Calculated properties

BaAg2SiS4 (I222) | DD-r²SCANH with spin-orbit coupling | DD-r²SCANH direct–fundamental gap difference E_g,dir − E_g 0.27 eV
AgCuZnGeTe4 (I-4) | DD-r²SCANH with spin-orbit coupling | DD-r²SCANH direct–fundamental gap difference E_g,dir − E_g 0.03 eV
silver gold selenide AgAuSe (Cmcm) | DD-r²SCANH with spin-orbit coupling | DD-r²SCANH direct–fundamental gap difference E_g,dir − E_g 0.03 eV
H-type La2Si2O7 | DD-r²SCANH with spin-orbit coupling | DD-r²SCANH direct–fundamental gap difference E_g,dir − E_g 0.03 eV
rhombohedral BiAlO3 | DD-r²SCANH with spin-orbit coupling | DD-r²SCANH direct–fundamental gap difference E_g,dir − E_g 0.02 eV
CaGaO2Cl (C2/m) | DD-r²SCANH with spin-orbit coupling | DD-r²SCANH direct–fundamental gap difference E_g,dir − E_g 0.28 eV
magnesium mercury cadmium sulfide Mg2HgCdS4 (I-42m) | DD-r²SCANH with spin-orbit coupling | DD-r²SCANH direct–fundamental gap difference E_g,dir − E_g 0.00 eV
Cu2BeGeS4 (I-4) | DD-r²SCANH with spin-orbit coupling | DD-r²SCANH direct–fundamental gap difference E_g,dir − E_g 0.16 eV